ωB97X-D3(BJ) predicts that gaseous MoPhF5⁺ (doublet, rearranged, cation of: pentafluoro(phenyl)molybdenum) has a closest Mo-C distance of 3.182 angstrom and a closest Mo-F distance of 1.772 angstrom.
ωB97X-D3(BJ) gives gaseous ZrF4(AsH3)⁻ (doublet, anion of: (arsine)tetrafluorozirconium) a largest angle subtended at Zr by two F atoms of 157 degrees.
optB88-vdW//rev-vdW-DF2 gives *CFO → *CF + *O over Ir(111) (remark: not checked against measurements) a reaction energy E_rxn, non-interacting separate adsorbates of 0.07 eV.
CCSD(T)//ωB97X-D3(BJ) predicts that the gas-phase dissociation BCl2(OiPr) → BCl(OiPr) + Cl (remark: not checked against measurements) has a bond strength (BDE, 0 K) of 5.12 eV.